First-principles data

## tetragonal Sn<sub>2</sub>STe [#123]
GGA-PBE results
remark: without LO-TO splitting
maximum zone-center phonon frequency (no LO-TO splitting): 96 1/cm

## tetragonal lithium aluminum telluride (LiAlTe<sub>2</sub>) [#122], lattice fixed to that of LiGaTe<sub>2</sub>
PET-OMat-S+D3(BJ) (machine-learned potential) results
remark: without LO-TO splitting
maximum zone-center phonon frequency (no LO-TO splitting): 355 1/cm